GGA-PBEsol predicts that an adsorbed Ni monomer on Pt(111) stretched biaxially by 1.5% has a nearest Pt neighbor distance at the minimum-energy binding site of 2.38 angstrom, a vertical distance above the outermost atom of the clean surface, at the minimum-energy site of 1.63 angstrom, a Bader charge at the most stable site of 0.34 e, an abs(ms) of the adatom from Hirshfeld partitioning, lowest-energy adsorption site of 0.53 Bohr magnetons and an energy in the hcp hollow less that in the fcc hollow of 0.092 eV.